Calculations on a neutral K atom interacting with a neutral Pb atom in vacuum (lowest electronic state found, classical scattering by the repulsive part of the potential, K striking Pb at rest, by laboratory energy) with scalar-relativistic r2SCAN (remark: not checked against measurements) yield a nuclear stopping cross-section εn at an incident energy of 119 eV of 160 eV Å², a nuclear stopping cross-section εn at an incident energy of 357 eV of 286 eV Å², a nuclear stopping cross-section εn at an incident energy of 1189 eV of 507 eV Å² and a nuclear stopping cross-section εn at an incident energy of 3566 eV of 783 eV Å².